When a (1 0 3) slab of Y-Cu-In compound YCu6In6 (Immm, No. 71) is calculated with DFT (r2SCAN), the surface formation energy is 1.06 J m⁻².
When AgBe8Sn3Si4As16 (I-4, No. 82) is calculated with DFT (r2SCAN), the average volume per atom is 20.4 Å³ per atom.